First-principles data

Calculations on the intermetallic Co3Ni2 (11-20) surface (space group R-3m) (7.3 Å thin film) with DFT-PBEsol yield a net magnetization of 1.29 μB per atom.
Calculations on the (100) surface of Rh2CoSb (space group I4/mmm) (3.9 Å film) with DFT-PBEsol yield a net magnetization of 0.57 μB per atom.